Calculated properties

crystal, symmetry, method, result
N₂Na₂O₈Ti₅, "Cm, no. 8", r²SCAN+rVV10, mass per unit volume 3.57 g/cm3; energy relative to the most stable decomposition products 59 meV/atom; E_coh 6.25 eV/atom
B₁₂BeC₂, "R-3m, no. 166", r²SCAN, mass per unit volume 2.43 g/cm3; E_coh 6.27 eV/atom; Fermi-level density of states 0.20 per eV per atom